DFT results

r²SCAN+rVV10 gives cubic Cu<sub>4</sub>TiS<sub>4</sub> (No. 215) a calculated bandgap energy of 1.61 eV. r²SCAN+U, scaled to measurement gives KMgPO4·6H2O (Pmn21) a Mn²⁺ luminescence energy from r2SCAN+U of 1.73 eV. DFT (PBE) predicts that cubic RhBe<sub>3</sub> (No. 221) (NSP calculation) has an atomic volume of 9.6 Å3/atom. HSE06 hybrid DFT predicts that orthorhombic PbUO<sub>4</sub> (No. 57) has a calculated minimum vertical gap between the valence and conduction bands of 3.17 eV.